Simulation summary

Q: What does scalar-relativistic MP2 give for an isolated S⁰–In⁰ atom pair (lowest electronic state found, head-on collision, vs. center-of-mass energy) (remark: not checked against measurements)?
A: The distance of closest approach (at 1000 eV) is 0.567 Å and the distance of closest approach (at 3000 eV) is 0.3842 Å.

Task: estimate the scalar-relativistic MP2 result for an isolated Na⁰–Zn⁰ atom pair (lowest electronic state found, head-on collision, vs. center-of-mass energy) (remark: not checked against measurements).
Answer: distance of closest approach (at 1 eV) 2.203 Å, distance of closest approach (at 3 eV) 1.837 Å, distance of closest approach (at 10 eV) 1.432 Å, distance of closest approach (at 30 eV) 1.133 Å, distance of closest approach (at 100 eV) 0.874 Å and distance of closest approach (at 300 eV) 0.647 Å

Task: estimate the scalar-relativistic ωB97M-V result for an isolated Sr⁰–Ba⁰ atom pair (lowest electronic state found, head-on collision, vs. center-of-mass energy) (remark: not checked against measurements).
Answer: distance of closest approach (at 1000 eV) 0.705 Å and distance of closest approach (at 3000 eV) 0.4992 Å

Task: estimate the scalar-relativistic CCSD(T) result for an isolated pair of neutral Ni and Re atoms (lowest electronic state found, head-on collision, by centre-of-mass energy) (remark: not checked against measurements; lacks spin-orbit coupling, which matters here; less sure, as one determinant describes the pair poorly).
Answer: distance of closest approach (at 1 eV) 1.814 Å, distance of closest approach (at 3 eV) 1.702 Å and distance of closest approach (at 100 eV) 1.067 Å